Computed values

Calculations on S_As at the Al core of the 90° Shockley partial dislocation in cubic aluminum arsenide (AlAs) (space group F-43m, No. 216) (Burgers vector 1/6⟨112⟩, line along ⟨110⟩, glide plane (111), core structure: glide set, with the double-period reconstruction, one defect per 16.1 Å of line) with r2SCAN yield a shortest interatomic distance from S in the bulk crystal (charge state +1) of 2.47 Å and a q_Löwdin(S), bulk, defect charge +1 of -0.24 e.